First-principles data

With r2SCAN, we obtain for the (101) face of AlZnNb (space group Imma, orthorhombic) (terminated by ZnAl2 over Nb and, on the other side, terminated by Nb over Zn) a mean surface energy of 2.14 J/m² and a mean tensile surface stress averaged over directions of 2.1 N/m.